First-principles data

| compound | space group | case | method | remark | result |
|---|---|---|---|---|---|
| ordered GeTe0.75Se0.25 | R3m, No. 160 | F dopant on a Te site | the study of a defect in HSE06 (with r²SCAN+rVV10's lattice and size correction) | - | deepest defect level from the nearest band edge (HSE06) 0.15 eV; F donor level below the conduction band minimum (HSE06) 0.15 eV |
| MoGa2O6 | P4_2/mnm, No. 136 | Si at an interstitial site | the study of a defect in HSE06 (with r²SCAN's lattice and size correction) | - | deepest defect level from the nearest band edge (HSE06) 0.10 eV |
| Ga27As26N | P1, No. 1 | S dopant on an As site | a hydrogen-like model (on r²SCAN's band mass) | a hydrogen-like estimate | deepest defect level from the nearest band edge (HSE06) 0.01 eV; S donor level below the conduction band minimum (HSE06) 0.01 eV |
| ordered ZnGe0.5Si0.5N2 | P2_1, No. 4 | Al dopant on a Zn site | a hydrogen-like model (on r²SCAN's band mass) | a hydrogen-like estimate | deepest defect level from the nearest band edge (HSE06) 0.04 eV; Al donor level below the conduction band minimum (HSE06) 0.04 eV |
| InSiTe3 | P-31m, No. 162 | Na dopant on an In site | the study of a defect in HSE06 (with r²SCAN+rVV10's lattice and size correction) | - | deepest defect level from the nearest band edge (HSE06) 0.33 eV |
| Be2Ge2As3P | C2 | Ge on Be's site | the study of a defect in HSE06 (with r²SCAN's lattice and size correction) | - | deepest defect level from the nearest band edge (HSE06) 0.19 eV |
| In2CdGeN4 | I-42m, No. 121 | Sb dopant on a Ge site | a hydrogen-like model (on r²SCAN's band mass) | a hydrogen-like estimate | deepest defect level from the nearest band edge (HSE06) 0.01 eV; Sb donor level below the conduction band minimum (HSE06) 0.01 eV |
| In2GeSe4 | C2/m, No. 12 | Cl dopant on a Se site | a hydrogen-like model (on r²SCAN+rVV10's band mass) | a hydrogen-like estimate | deepest defect level from the nearest band edge (HSE06) 0.00 eV; Cl donor level below the conduction band minimum (HSE06) 0.00 eV |
| Cd7Na6S10 | Cm, No. 8 | In dopant on a Cd site | a hydrogen-like model (on r²SCAN+rVV10's band mass) | a hydrogen-like estimate | deepest defect level from the nearest band edge (HSE06) 0.03 eV; dopant donor level below the CBM (HSE06) 0.03 eV |
| scandium sesquitelluride | Fddd, No. 70 | Al at an interstitial site | the study of a defect in HSE06 (with r²SCAN+rVV10's lattice and size correction) | - | deepest defect level from the nearest band edge (HSE06) 0.29 eV |
| rhombohedral cadmium metastannate | - | F dopant on an O site | a hydrogen-like model (on r²SCAN+rVV10's band mass) | a hydrogen-like estimate | deepest defect level from the nearest band edge (HSE06) 0.02 eV; dopant donor level below the CBM (HSE06) 0.02 eV |